First-principles data

- diamond cubic Si (Fd-3m), Au on Si's site next to Ge on Si's site, charge +1, spin 1, about Cs symmetry, nucleus: Si with 4 Si at 2.35 to 2.36 Å, 5.94 Å from the atom with the most spin, mean of 4 alike: HSE06 hybrid DFT (remark: the ground state is unsure; the isotropic part lacks core polarization) weakest principal silicon-29 hyperfine coupling -6.01 MHz, intermediate-magnitude principal value of the ²⁹Si hyperfine tensor -6.26 MHz, silicon-29 hyperfine interaction along the principal axis of strongest coupling -13.1 MHz
- the reaction Ru(tmm)(CO)3* → Ru(CH2C(CH)CH2)(CO)3* + H* on Al-terminated RuAl(100) precovered with 5.0 C2H5 per nm², 1.61 nm² cell, tmm: trimethylenemethane: RPBE//rev-vdW-DF2 (remark: the reactant is unbound in this method, so this means little) intrinsic activation energy of the surface step, from the adsorbed reactant 4.63 eV
- ZnTe (F-43m), Rh on Zn's site: r2SCAN+rVV10 (remark: this charge state isn't settled) nearest-neighbour distance dNN of Rh (neighbour: Te), charge +1 2.61 angstrom, displacement of Rh from the lattice site in charge state +1 0.06 angstrom
- C migration toward the interior of CoSi at its Co/Si-terminated (100) facet, 1.3 C atoms/nm², from the lowest-energy site within 2.15 Å below the surface to the lowest-energy site at a depth of 2.15–4.3 Å: RPBE on rescaled rev-vdW-DF2 geometries (remark: not checked against measurements; not the effective barrier, as the route passes a lower minimum that would trap the atom) ETS − EIS without zero-point energy 1.71 eV
- cubic Ni-Al compound NiAl (Pm-3m, no. 221), kink in the [1-11]-oriented step on the (110) surface, no reconstruction, vicinal (10 7 -2) cell with kinks every 11.6 Å along the step and 8.5 Å terraces, kink missing 0.5 Al atoms compared with bulk plus terraces, Ni with coordination number 7 at a 2.98 Å cutoff: DFT (PBEsol) outward displacement from the bulk position normal to the vicinal surface -0.22 angstrom, average bond length change relative to bulk -3.6 %, centre of the occupied d band (εd − EF) -1.59 eV
- α-quartz SiO2, defect pair of a lithium interstitial and a magnesium dopant on a silicon site, charge 0, spin 1/2, about C1 symmetry, nucleus: O with 2 Si at 1.59 to 1.63 Å, 2.53 Å from the atom with the most spin: PBEsol on HSE06 geometries ¹⁷O hyperfine coupling (Axx + Ayy + Azz)/3 -0.18 MHz, A_dip(¹⁷O) (A∥ = A_iso + 2A_dip) -9.10 MHz, ¹⁷O quadrupole coupling constant -4.86 MHz, net spin within the atom's Voronoi cell 0.053 electrons
- monoclinic HfO2 (P21/c), Sn on Hf's site next to W on Hf's site, charge +1, spin 1/2, about C1 symmetry, nucleus: O with 1 W at 1.97 Å and 2 Hf at 2.10 to 2.17 Å, 1.97 Å from the atom with the most spin: DD-PBE0 on HSE06 geometries ¹⁷O hyperfine coupling (Axx + Ayy + Azz)/3 0.27 MHz, A_dip(¹⁷O) (A∥ = A_iso + 2A_dip) -5.66 MHz, ¹⁷O quadrupole coupling constant -2.93 MHz, net spin within the atom's Voronoi cell 0.037 electrons
- reduced-density amorphous InGaZnO4 (ρ = 5.53 g cm⁻³), Zn atom (bonded to 4 O; to 5 O without the defect; 2.76 Å from the defect) at interstitial H (charge +1; as a hydroxyl; nearest metals Zn at 2.4 Å, Ga at 2.7 Å, Zn at 2.8 Å, Ga at 2.8 Å and Zn at 2.9 Å): r2SCAN meta-GGA (remark: such values missed their lab check; a learned potential made the glass) ⁶⁷Zn quadrupolar coupling constant C_Q 29.9 MHz, asymmetry parameter η of the electric field gradient tensor 0.58